DFT results

Formula & Case & Method & Remark & Result \\
\hline
reaction of the H2PO4⁻ anion with Si(OSiH3)F2–OSiH3 (model compound for SiO2) that cleaves the Si–O linkage in water & plus 3 explicit H2O, etchant conc. 1 M, proceeding associatively & ωB97M-V/C-PCM//B3LYP-D4 & this method missed its lab check & Δ‡G at 25 °C (greatest increase from the reactants or any preceding local minimum) 41.6 kJ mol⁻¹; lg(k/s⁻¹) per bond from Eyring theory at 25 °C and c(etchant) = 1 mol/L 5.5 \\
aqueous cleavage of the Si-As bond of Si(OH)3-AsH2 (a cluster model of arsenic-doped silicon) by OH⁻ & plus 3 explicit H2O, etchant conc. 1 M, proceeding associatively & ωB97M-V/SMD//B3LYP-D4 & this method missed its lab check & Δ‡G at 25 °C (greatest increase from the reactants or any preceding local minimum) 54.9 kJ mol⁻¹; lg(k/s⁻¹) per bond from Eyring theory at 25 °C and c(etchant) = 1 mol/L 3.2; per-bond log_10(k_TST/L mol⁻¹ s⁻¹) at 25 °C in the dilute limit 5.4 \\
the aqueous oxidation of the Si-Si bond of SiH(GeH3)2-SiH3 (a cluster model of SiGe) by peracetic acid & 3 further explicit waters, etchant at 1 mol/L, one-step oxidation & PBE0-D3(BJ)/SMD//B3LYP-D4 & this method missed its lab check & Δ‡G at 25 °C (greatest increase from the reactants or any preceding local minimum) 101.2 kJ mol⁻¹; lg(k/s⁻¹) per bond from Eyring theory at 25 °C and c(etchant) = 1 mol/L -4.9 \\
cleavage of the Si–N bond in the silicon nitride model cluster SiF3-N(SiH3)2 by aqueous HF2⁻ in the presence of NH4⁺ & extra explicit H2O: 3, etchant: 1 mol/L, preassociated, mechanism: associative & ωB97M-V/SMD//B3LYP-D4 & this method missed its lab check; rough, as its top isn't a saddle; ωB97M-V's Si-N barriers are far below those from measured etch rates & Δ‡G at 25 °C (greatest increase from the reactants or any preceding local minimum) 28.6 kJ mol⁻¹; log₁₀(k_TST/s⁻¹) per bond (25 °C, [preassociated etchant] = 1 M) 7.8 \\
reaction of the HF2⁻ anion with Si(OSiH3)F2–OSiH3 (model compound for SiO2) that cleaves the Si–O linkage in water & 1 M etchant plus 3 more explicit water molecules, associative channel, second alternative to the lowest channel identified & DLPNO-CCSD(T)/CBS//B3LYP-D4 plus ωB97M-V/SMD solvation & this method missed its lab check & Δ‡G at 25 °C (greatest increase from the reactants or any preceding local minimum) 39.1 kJ mol⁻¹ \\
B–O bond scission by HF(aq) in the BF2-OSi(OH)3 cluster model of borosilicate glass & plus 3 explicit H2O, etchant conc. 1 M, proceeding associatively & ωB97M-V/C-PCM//B3LYP-D4 & this method missed its lab check; rough, as its top isn't a saddle & Δ‡G at 25 °C (greatest increase from the reactants or any preceding local minimum) 80.9 kJ mol⁻¹; lg(k/s⁻¹) per bond from Eyring theory at 25 °C and c(etchant) = 1 mol/L -1.4 \\
aqueous cleavage of the B-N bond of B(OH)2-NHB(NH2)2 (a cluster model of boron nitride) by OH⁻ & plus 3 explicit H2O, etchant conc. 1 M, proceeding associatively & DLPNO-CCSD(T)/CBS//B3LYP-D4 plus ωB97M-V/SMD solvation & this method missed its lab check & Δ‡G at 25 °C (greatest increase from the reactants or any preceding local minimum) 68.4 kJ mol⁻¹; lg(k/s⁻¹) per bond from Eyring theory at 25 °C and c(etchant) = 1 mol/L 0.8 \\
combined attack of HF and H3O⁺ on a Si(OH)3-OSi(OH)3 cluster representing SiO2 with Si–O bond rupture in aqueous medium & extra explicit H2O: 3, etchant: 1 mol/L, preassociated, mechanism: associative & PBE0-D3(BJ)/SMD//B3LYP-D4 & this method missed its lab check & Δ‡G at 25 °C (greatest increase from the reactants or any preceding local minimum) 58.3 kJ mol⁻¹; log₁₀(k_TST/s⁻¹) per bond (25 °C, [preassociated etchant] = 1 M) 2.6 \\
aqueous ZrF3-OZr(OH)3 + F⁻ reaction (Zr–O cleavage, ZrO2 cluster model) & 3 additional explicit waters, etchant concentration 1 mol L⁻¹, via initial coordination of the entering ligand to the metal, not the lowest route located & r2SCAN-D4/SMD//B3LYP-D4 & this method missed its lab check; the metal has fewer neighbors than in many solids, so may react far more easily than its film; the metal may hold too few waters; ωB97M-V's barriers on metals are below measured ones; forms with a further bridge, which can be much lower, were left out & Δ‡G at 25 °C (greatest increase from the reactants or any preceding local minimum) 64.2 kJ mol⁻¹ \\
the aqueous cleavage of the Si-F bond of Si(OH)3-F by water (helped by H3PO4) & 3 further explicit waters, etchant at 1 mol/L, associative path & LC-ωPBE-D3(BJ)/SMD//B3LYP-D4 & this method missed its lab check & Δ‡G at 25 °C (greatest increase from the reactants or any preceding local minimum) 74.0 kJ mol⁻¹; lg(k/s⁻¹) per bond from Eyring theory at 25 °C and c(etchant) = 1 mol/L -0.2 \\
aqueous cleavage of the Si-O bond of SiF3-OSO2OH (a cluster model of SiO2 in sulfuric acid) by acid hydrolysis with H3O⁺ & plus 3 explicit H2O, etchant conc. 1 M, proceeding associatively & ωB97M-V/SMD//B3LYP-D4 & this method missed its lab check; a lower path may exist; probably too high, as the hydronium must stay beside the bond & Δ‡G at 25 °C (greatest increase from the reactants or any preceding local minimum) 24.7 kJ mol⁻¹; lg(k/s⁻¹) per bond from Eyring theory at 25 °C and c(etchant) = 1 mol/L 8.5 \\
the aqueous cleavage of the Si-Cl bond of Si(OH)3-Cl by F⁻ & 3 further explicit waters, etchant at 1 mol/L, associative path & DLPNO-CCSD(T)/CBS//B3LYP-D4 plus ωB97M-V/SMD solvation & this method missed its lab check & Δ‡G at 25 °C (greatest increase from the reactants or any preceding local minimum) 29.4 kJ mol⁻¹; lg(k/s⁻¹) per bond from Eyring theory at 25 °C and c(etchant) = 1 mol/L 7.6 \\
Si-Si bond cleavage in SiF3-SiH3 (a cluster model of silicon) by HF2⁻ in aqueous solution & plus 3 explicit H2O, etchant conc. 1 M, proceeding associatively & PBE0-D3(BJ)/SMD//B3LYP-D4 & this method missed its lab check & Δ‡G at 25 °C (greatest increase from the reactants or any preceding local minimum) 63.3 kJ mol⁻¹; lg(k/s⁻¹) per bond from Eyring theory at 25 °C and c(etchant) = 1 mol/L 1.7 \\
Si–N bond rupture upon NH3 attack on the silicon nitride model compound Si(NHSiH3)2(OH)-NHSiH3 in aqueous media & 3 extra explicit H2O, [etchant] = 1 M, associative alternative to the lowest pathway found & r2SCAN-D4/SMD//B3LYP-D4 & this method missed its lab check; ωB97M-V's Si-N barriers are far below those from measured etch rates & Δ‡G at 25 °C (greatest increase from the reactants or any preceding local minimum) 95.6 kJ mol⁻¹ \\
Si-N bond-breaking reaction in wet etching of silicon nitride by aqueous HF plus H3O⁺ (cluster model Si(OH)3-NHSiF3) & extra explicit H2O: 3, etchant: 1 mol/L, preassociated, mechanism: associative & ωB97M-V/C-PCM//B3LYP-D4 & this method missed its lab check; ωB97M-V's Si-N barriers are far below those from measured etch rates & Δ‡G at 25 °C (greatest increase from the reactants or any preceding local minimum) 64.6 kJ mol⁻¹; log₁₀(k_TST/s⁻¹) per bond (25 °C, [preassociated etchant] = 1 M) 1.5 \\
the aqueous oxidation of the Ge-Ge bond of Ge(GeH3)(OH)2-GeH3 (a cluster model of germanium) by peracetic acid with HF & 3 further explicit waters, etchant at 1 mol/L, its parts already together, multistep oxidation & LC-ωPBE-D3(BJ)/SMD//B3LYP-D4 & this method missed its lab check; B3LYP-D4 and ωB97M-V disagree, so the saddle may be misplaced; ωB97M-V's barriers for Ge and SiGe are far above those from measured etch rates & Δ‡G at 25 °C (greatest increase from the reactants or any preceding local minimum) 117.5 kJ mol⁻¹; log₁₀(k_TST/s⁻¹) per bond (25 °C, [preassociated etchant] = 1 M) -7.8 \\